Ge2SnN4 [Pm] by PBE -> electron effective mass 0.17 m_e